Computed values

Within HSE06-D3//r²SCAN+rVV10, adsorbed XeF2 on a dried amorphous SiO2 surface having strained, exposed Si atoms and 1.4 free OH groups per nm² (adsorbed as the whole molecule, 0.69 per square nanometre) (remark: the same calculation in r2SCAN+rVV10 missed its lab check; one small patch, and a learned potential made the glass; the surface is metastable, as it has a lower form; at best metastable, as a reacted form is lower in r2SCAN+rVV10) is found to have an adsorption energy (negative if bound) of -0.87 eV.
SiH3(NMe2) adsorbed on Ru(0001), with a full layer of H in fcc hollows (coverage 0.99 per nm², intact) was studied in vdW-DF2 (remark: not checked against measurements), where its adsorption energy (negative if bound) equals 0.68 eV.
Within ωB97M-V//r²SCAN+rVV10, NH3 adsorption on Si(100)-2×1 with a single Cl on each atom of every dimer (adsorbed as the whole molecule, 0.85 per square nanometre) (remark: not checked against measurements) is found to have an adsorption energy (negative if bound) of -0.26 eV.
Within r²SCAN+rVV10//rev-vdW-DF2, C2H4(ads) on Mo(321) (remark: the same calculation in rev-vdW-DF2 missed its lab check) is found to have an adsorption energy (negative if bound) of -2.09 eV and a formation energy (against CH4(g) and H2(g)) of 0.53 eV.
SiH2Cl2 adsorbed on 4H-SiC(0001), with one OH on each top Si atom (coverage 1.02 per nm², intact) was studied in rev-vdW-DF2//r²SCAN+rVV10 (remark: not checked against measurements; an idealized termination), where its adsorption energy (negative if bound) equals -0.28 eV.
Within HSE06-D3//r²SCAN+rVV10, XeF2 adsorbed on β-Si3N4(0001) with 6.0 F and 6.0 NH per nm² (coverage 0.67 per nm², intact) (remark: not checked against measurements; at best metastable, as a reacted form is lower in r2SCAN+rVV10) is found to have an adsorption energy (negative if bound) of -0.41 eV.
Within rev-vdW-DF2//r²SCAN+rVV10, B2H6 on bare, buckled-dimer Si0.5Ge0.5(100) with p(2×2) periodicity (adsorbed as the whole molecule, 0.82 per square nanometre) (remark: the same calculation in r2SCAN+rVV10 missed its lab check; one random arrangement of the alloy) is found to have an adsorption energy (negative if bound) of -0.34 eV.
adsorption structure of H2O2 on bare, non-hydroxylated α-Al2O3(0001) (adsorbed as the whole molecule, 0.73 per square nanometre) was studied in ωB97M-V//r²SCAN+rVV10, where its adsorption energy (negative if bound) equals -1.52 eV.